Calculated properties

An atomically thin sheet of Hf2ZrS6 (+1.5% biaxial strain in its plane) was studied in PBEsol, where its average nearest-neighbor distance ⟨d_NN⟩ equals 2.544 Å, its thickness excluding van der Waals radii equals 2.851 Å, its smallest first-neighbour distance of hafnium equals 2.541 Å and its distance from hafnium to the furthest atom in its first coordination sphere equals 2.547 Å.
Co2PtSi6 (P-3m1) was studied in r2SCAN (remark: doubtful: it includes the strain energy of another functional's geometry), where its formation energy per atom equals -0.43 eV atom⁻¹.
Within MACE-MPA-0 (machine-learned potential), SrPbNd4O8 (Amm2) is found to have an atomic volume of 17.2 Å^3/atom.
Within PBEsol, Ba3Sn2Te7 (I4/mmm) is found to have an atomic volume of 36.2 Å^3/atom.
ordered Sn0.4Ge0.6S (C2/m) was studied in PBE+rVV10L (remark: doubtful: it includes the strain energy of another functional's geometry), where its formation energy per atom equals -0.37 eV atom⁻¹.
Within revPBE, TaVN2 (Pmm2) (-1% uniaxial strain along [100]) is found to have a calculated energy gap of 0.00 eV.
Within r2SCAN, Pt3Pd3GeSi2 (P-62m) (+3.6% biaxial strain in the (0001) plane, other dimensions held) is found to have a density of states within about 0.2 eV of the Fermi energy of 0.192 states/eV per atom, an E_strain of 48.58 meV atom⁻¹ and an avg. in-plane stress (+ = tension) of 13.00 GPa.
Within PET-OMAD-S (machine-learned potential), monoclinic tungsten trioxide (P2_1/c) (+3.6% shear strain between [010] and [100]) (remark: doubtful: the cells may differ in a second way, such as a distortion that only some of them made, so their differences needn't come from the stated change) is found to have an E_strain of 5.295 meV atom⁻¹ and a τ of 2.008 GPa.
Within PET-OMat-S (machine-learned potential), ordered Hf0.5Ti0.5O2 (P2_1) (+1% uniaxial strain along [001]) is found to have an E_strain of 0.818 meV atom⁻¹ and an applied uniaxial stress (σ > 0 for tension) of 2.556 GPa.
Within PBEsol, NbP (P-6m2) (+1% biaxial strain in the (0001) plane) is found to have a lowest Γ-point phonon frequency excluding acoustic modes (imaginary reported as negative) of 340.7 cm⁻¹.
SnHgZnTe3 (Cm) was studied in MACE-MPA-0+D3(BJ) (machine-learned potential), where its atomic volume equals 34.3 Å^3/atom.
Within r2SCAN+D3(BJ), WHfS4 (P-3m1) is found to have a formation energy per atom of -1.23 eV atom⁻¹.
ordered Cd0.25Mg0.5Zn0.25S0.75Se0.25 (Cm) (-1.2% biaxial strain in the (001) plane) was studied in PBEsol, where its calculated minimum direct band gap equals 2.008 eV.
Within PBEsol, orthorhombic magnesium silicon nitride (Pna2_1) (+2.4% biaxial strain in the (010) plane) is found to have a distance from silicon to the furthest atom in its first coordination sphere of 1.777 Å and a perpendicular strain ε_⊥ along the (010) normal of -1.901 %.
face-centered cubic aluminum was studied in r2SCAN, where its density of states within about 0.2 eV of the Fermi energy equals 0.348 states/eV per atom, its average band velocity magnitude at E_F equals 15.40 10⁵ m/s, its Voigt–Reuss–Hill shear modulus equals 45.90 GPa, its Young's modulus (Voigt–Reuss–Hill average) equals 118.3 GPa, its elastic tensor component C11 equals 146.3 GPa and its elastic tensor component C12 equals 66.84 GPa. Experimentally, Al (Fm-3m) has a shear modulus of 26 GPa (fcc), a Young's modulus of 68.9 GPa (wire), a C11 of 108 GPa (fcc) and a C12 of 60.7 GPa (fcc, 298 K).
TiCo (P-6m2) was studied in PBEsol, where its density of states within about 0.2 eV of the Fermi energy equals 1.353 states/eV per atom and its average band velocity magnitude at E_F equals 2.230 10⁵ m/s.